{"compound": "reaction [Y(H2O)8]³⁺ + Br⁻ ⇌ [YBr(H2O)7]²⁺ + H2O in aqueous solution", "method": "DLPNO-CCSD(T)/CBS//B3LYP-D4 plus ωB97M-V/SMD solvation with no outer waters", "remark": "the same calculation in ωB97M-V/SMD missed its lab check; the method's mean absolute error on like measurements is 9.5 log units", "log K for binding at 25 °C": 3.4}
{"compound": "aqueous ligand exchange [Y(H2O)8]³⁺ + C2H6O7P2²⁻ → [Y(C2H6O7P2)(H2O)6]⁺ + 2 H2O", "system": "ligand, in any protonation state: 1-hydroxyethane-1,1-diphosphonate", "method": "PBE0-D3(BJ)/SMD//B3LYP-D4 with 12 explicit outer waters", "remark": "the same calculation in ωB97M-V/SMD missed its lab check; the method's mean absolute error on like measurements is 3.3 log units", "log K for binding at 25 °C": 11.5}
{"compound": "the aqueous equilibrium [Mo(H2O)6]³⁺ + SO4²⁻ ⇌ [Mo(SO4)(H2O)5]⁺ + H2O", "system": "ligand, in any protonation state: sulfate", "method": "ωB97M-V/C-PCM//B3LYP-D4 with no outer waters", "remark": "the same calculation in ωB97M-V/SMD missed its lab check", "log K for binding at 25 °C": 28.5}
{"compound": "aqueous-phase ligand exchange [Au(NO3)(H2O)] + NO3⁻ ⇌ [Au(NO3)2]⁻ + H2O", "system": "ligand, in any protonation state: nitrate", "method": "ωB97M-V/SMD//B3LYP-D4 with 12 explicit outer waters plus a DLPNO-CCSD(T) correction found without them", "remark": "the same calculation in ωB97M-V/SMD missed its lab check; the method's mean absolute error on like measurements is 2.3 log units", "log K for binding at 25 °C": -2.3}
{"compound": "the aqueous equilibrium [Au(H2O)4]³⁺ + C10H12N2O8⁴⁻ ⇌ [Au(C10H13N2O8)(OH)]⁻ + 3 H2O", "system": "ligand, in any protonation state: ethylenediaminetetraacetate", "method": "ωB97M-V/SMD//B3LYP-D4 with 12 explicit outer waters", "remark": "this method missed its lab check; the method's mean absolute error on like measurements is 2.5 log units", "log K for binding at 25 °C": 42.4, "standard-state reaction Gibbs free energy (25 °C) [kJ/mol]": -241.9}
{"compound": "reaction [Pb(H2O)6]²⁺ + Br⁻ ⇌ [PbBr(H2O)4]⁺ + 2 H2O in aqueous solution", "method": "DLPNO-CCSD(T)/CBS//B3LYP-D4 plus ωB97M-V/SMD solvation with no outer waters", "remark": "the same calculation in ωB97M-V/SMD missed its lab check; the method's mean absolute error on like measurements is 9.5 log units", "log K for binding at 25 °C": 9.7}
{"compound": "[La(C3H2O4)(H2O)8]⁺ + C3H2O4²⁻ ⇌ [La(C3H2O4)2(H2O)7]⁻ + H2O (aq)", "system": "ligand, in any protonation state: malonate", "method": "ωB97M-V/SMD//B3LYP-D4 with 12 explicit outer waters", "remark": "this method missed its lab check; the method's mean absolute error on like measurements is 2.5 log units", "log K for binding at 25 °C": 1.0, "standard-state reaction Gibbs free energy (25 °C) [kJ/mol]": -5.8}
{"compound": "ligand substitution [Ce(H2O)8]³⁺ + C3H6NO2⁻ → [Ce(C3H6NO2)(H2O)6]²⁺ + 2 H2O in water", "system": "ligand, in any protonation state: β-alaninate", "method": "ωB97M-V/SMD//B3LYP-D4 with no outer waters", "remark": "this method missed its lab check; the method's mean absolute error on like measurements is 9.3 log units", "log K for binding at 25 °C": 9.6, "standard-state reaction Gibbs free energy (25 °C) [kJ/mol]": -54.7}
{"compound": "C2H8N2 binding to [Sn(H2O)5]²⁺ in water (giving [Sn(C2H9N2)(OH)(H2O)3]²⁺ + H2O)", "system": "ligand, in any protonation state: ethylenediamine", "method": "PBE0-D3(BJ)/SMD//B3LYP-D4 with no outer waters", "remark": "the same calculation in ωB97M-V/SMD missed its lab check; the method's mean absolute error on like measurements is 10.0 log units", "log K for binding at 25 °C": 13.0}
{"compound": "[Ag(C2H3N3)(H2O)2]⁺(aq) + C2H3N3(aq) ⇌ [Ag(C2H3N3)2]⁺(aq) + 2 H2O", "system": "ligand, in any protonation state: 1,2,4-triazole", "method": "r2SCAN-D4/SMD//B3LYP-D4 with no outer waters", "remark": "the same calculation in ωB97M-V/SMD missed its lab check; the method's mean absolute error on like measurements is 10.1 log units", "log K for binding at 25 °C": 4.4}
{"compound": "ligand-exchange equilibrium [Ni(H2O)6]²⁺ + C6H18N4 ⇌ [Ni(C6H18N4)(H2O)2]²⁺ + 4 H2O in water", "system": "ligand, in any protonation state: triethylenetetramine", "method": "ωB97M-V/SMD//B3LYP-D4 with no outer waters", "remark": "this method missed its lab check; the method's mean absolute error on like measurements is 9.3 log units", "log K for binding at 25 °C": 27.6, "standard-state reaction Gibbs free energy (25 °C) [kJ/mol]": -157.4}
{"compound": "the aqueous equilibrium [Ce(H2O)8]³⁺ + C3H6NO3⁻ ⇌ [Ce(C3H6NO3)(H2O)6]²⁺ + 2 H2O", "system": "ligand, in any protonation state: L-serinate", "method": "r2SCAN-D4/SMD//B3LYP-D4 with no outer waters", "remark": "the same calculation in ωB97M-V/SMD missed its lab check; the method's mean absolute error on like measurements is 10.1 log units; Ce's f orbital was held fixed, which can move it by several kJ/mol", "log K for binding at 25 °C": 11.2}
{"compound": "aqueous ligand exchange [Fe(H2O)6]³⁺ + C8H4O4²⁻ → [Fe(C8H4O4)(H2O)4]⁺ + 2 H2O", "system": "ligand, in any protonation state: phthalate", "method": "PBE0-D3(BJ)/SMD//B3LYP-D4 with 12 explicit outer waters", "remark": "the same calculation in ωB97M-V/SMD missed its lab check; the method's mean absolute error on like measurements is 3.3 log units", "log K for binding at 25 °C": 8.4}
{"compound": "formation of the neutral aqueous complex [RhCl3(H2O)3] from [RhCl2(H2O)4]⁺ and Cl⁻ with release of H2O", "method": "ωB97M-V/SMD//B3LYP-D4 with no outer waters", "remark": "this method missed its lab check; the method's mean absolute error on like measurements is 9.3 log units", "log K for binding at 25 °C": 10.2, "standard-state reaction Gibbs free energy (25 °C) [kJ/mol]": -58.3}
{"compound": "[Ce(H2O)8]³⁺(aq) + SO3²⁻(aq) ⇌ [Ce(SO3)(H2O)7]⁺(aq) + H2O", "system": "ligand, in any protonation state: sulfite", "method": "PBE0-D3(BJ)/SMD//B3LYP-D4 with no outer waters", "remark": "the same calculation in ωB97M-V/SMD missed its lab check; the method's mean absolute error on like measurements is 10.0 log units", "log K for binding at 25 °C": 16.7}
{"compound": "the aqueous equilibrium [Mo(H2O)6]³⁺ + C2O4²⁻ ⇌ [Mo(C2O4)(H2O)4]⁺ + 2 H2O", "system": "ligand, in any protonation state: oxalate", "method": "PBE0-D3(BJ)/SMD//B3LYP-D4 with no outer waters", "remark": "the same calculation in ωB97M-V/SMD missed its lab check; the method's mean absolute error on like measurements is 10.0 log units", "log K for binding at 25 °C": 24.7}
{"compound": "ligand exchange reaction [In(H2O)6]³⁺ + C3H6NO2⁻ → [In(C3H7NO2)(OH)(H2O)4]²⁺ + H2O in water", "system": "ligand, in any protonation state: L-alaninate", "method": "LC-ωPBE-D3(BJ)/SMD//B3LYP-D4 with no outer waters", "remark": "the same calculation in ωB97M-V/SMD missed its lab check; the method's mean absolute error on like measurements is 10.4 log units", "log K for binding at 25 °C": 18.7}
{"compound": "ligand exchange reaction [Ce(H2PO4)(H2O)8]³⁺ + H2PO4⁻ → [Ce(H2PO4)2(H2O)7]²⁺ + H2O in water", "system": "ligand, in any protonation state: phosphate", "method": "r2SCAN-D4/SMD//B3LYP-D4 with 12 explicit outer waters", "remark": "the same calculation in ωB97M-V/SMD missed its lab check; the method's mean absolute error on like measurements is 2.9 log units", "log K for binding at 25 °C": 6.9}